Simulation summary

* reaction Rh(EtCp)(chd)* → Rh(cyclo[C(CHCH3)CHCHCHCH])(chd)* + H* on Rh(111), chd: 1,3-cyclohexadiene: rev-vdW-DF2 (remark: this method missed its lab check) activation barrier from the adsorbed reactant 0.36 eV, energy of the transition state relative to the gas-phase reactant -1.14 eV